Computed values

tetragonal MnCoSi2 (P4/mmm, no. 123) was studied in r²SCAN, where its mean spins by Hirshfeld partitioning (Co) equals 0.30 μB.
Within r²SCAN, Sc2Hf3Fe2 (C2/m) is found to have a mean spins by Hirshfeld partitioning (Fe) of 1.24 μB.
cubic Nb6FeIn (Pm-3, no. 200) was studied in r²SCAN, where its mean spins by Hirshfeld partitioning (Fe) equals 2.56 μB.
Within r²SCAN, cubic Zr2FeRu (Fm-3m, no. 225) is found to have a mean spins by Hirshfeld partitioning (Fe) of 1.42 μB.
tetragonal Ti2Co2Ag (P4/mbm, no. 127) was studied in r²SCAN, where its mean spins by Hirshfeld partitioning (Co) equals 0.61 μB.
Sc2Co2Si (C2/c) was studied in r²SCAN, where its mean spins by Hirshfeld partitioning (Co) equals 0.70 μB.
tetragonal Sc2CoCu (P4/mmm, no. 123) was studied in r²SCAN, where its mean spins by Hirshfeld partitioning (Co) equals 1.29 μB.
hexagonal Ti2Mn3Si (P63/mmc, no. 194) was studied in r²SCAN, where its mean spins by Hirshfeld partitioning (Mn) equals 2.28 μB.
tetragonal Ti2CrNi (P4/mmm, no. 123) was studied in r²SCAN, where its mean spins by Hirshfeld partitioning (Cr) equals 1.48 μB.
Within r²SCAN, tetragonal Nb2Co2Pt (P4/mbm, no. 127) (remark: The state that began with all its spins parallel has moments of quite other sizes, and lies 11 meV per spin above this order in r2SCAN, which is far less than in the model. So its spins don't follow the model, and none of these values can be relied on) is found to have a mean spins by Hirshfeld partitioning (Co) of 0.69 μB.
hexagonal Sc3FeAl3Ge2 (P-62m, no. 189) was studied in r²SCAN (remark: The state that began with all its spins parallel has lost its moments, and lies 52 meV per spin above this order in r2SCAN, which is far less than parallel spins do in the model. So its spins don't follow the model, and none of these values can be relied on), where its mean spins by Hirshfeld partitioning (Fe) equals 1.49 μB.
hexagonal Ti3FeRh2Al3 (P-62m, no. 189) was studied in r²SCAN, where its mean spins by Hirshfeld partitioning (Fe) equals 0.66 μB.